First-principles data

Within DFT-HSE06, Ba3ClO10P3 [Pca21] is found to have an enthalpy of formation of -2.84 eV per atom.
B3Cd4LuO10 [Cm] was studied in r²SCAN+D3, where its theoretical direct band gap equals 2.82 eV.
In the lab, CeN (Fm-3m) shows a cohesive energy of 293 kcal/mol (six-coordinate structure). cerium nitride [Fm-3m] was studied in DFT-r2SCAN, where its cohesive energy (E_c) equals 6.08 eV per atom.
Experiment gives In2Te3 (cubic, F-43m) a formation enthalpy of -191.6 kJ/mol, or -0.3972 eV/atom (298 K). Within r²SCAN+D4, In2Te3 [Imm2] is found to have an enthalpy of formation of -0.43 eV per atom.